amorphous InGaZnO4 of low density (4.75 g/cm³), Zn atom (bonded to 3 O at 1.83 to 2.06 Å), defect-free, quenched sample 6; LAK on r2SCAN geometries (remark: such values missed their lab check; a learned potential made the glass; the sign means little, as η is near 1); quadrupole coupling C_Q of ⁶⁷Zn -42.5 MHz
one Re atom on free-standing pristine monolayer 1H-WSe2, at the transition state for passing through; r2SCAN+rVV10; distance from the sheet's mid-plane 2.33 Å; Bader charge of Re 0.33 e; Hirshfeld moment of Re 2.00 μB; net spin moment 3 μB; shortest Re-Se distance 2.33 Å; shortest Re-W distance 2.47 Å
3C-SiC in F-43m, carbon–silicon divacancy, 3C polytype, charge -1, spin 1/2, about Cs symmetry, nucleus: Si with 4 C at 1.88 to 1.89 Å, 4.63 Å from the atom with the most spin, mean of 2 alike; HSE (remark: the isotropic part lacks core polarization); principal ²⁹Si hyperfine value (smallest in size) -4.44 MHz; principal ²⁹Si hyperfine value (middle in size) -4.66 MHz; principal ²⁹Si hyperfine value (largest in size) -7.91 MHz
bimolecular gas-phase exchange MoF6 + BCl3 → MoClF5 + BCl2F; CCSD(T)//ωB97X-D3(BJ) (remark: not checked against measurements); reaction enthalpy at 298 K -34.5 kJ/mol
α-quartz SiO2, defect pair of Ge replacing Si and a vacant Si site, charge 0, atom: O with 2 O at 1.45 to 1.46 Å, part of the defect; PBEsol ΔSCF on r2SCAN geometries (remark: such values missed their lab check; less sure, as charge may have moved towards the hole); core-level O 1s binding-energy shift (relative to the perfect crystal) 2.89 eV
orthorhombic Sr10Al4Si6O in Immm, r²SCAN geometry, a < b < c setting; GGA-PBEsol; ballistic conductance per area (across the (111) plane) 0.126 ×10¹⁵ S/m²
SiCl* → Cl* + Si* on W(110); harmonic transition-state theory on RPBE//rev-vdW-DF2 (remark: the saddle is mainly another motion than the bond's breaking); log10 of the forward rate constant in s⁻¹ (200 °C) 6.4; log10 of the forward rate constant in s⁻¹ (300 °C) 7.4; log10 of the forward rate constant in s⁻¹ (400 °C) 8.1; log10 of the backward rate constant in s⁻¹ (300 °C, per site at unit coverages) 5.0
gaseous MgCl(NEt2); PBE0-D3(BJ); Mg-Cl distance (centre to ligand) 2.187 Å; Mg-N distance (centre to ligand) 1.894 Å; intrinsic atomic orbital charge on the central Mg 1.59 e; Bader charge on the central Mg 1.68 e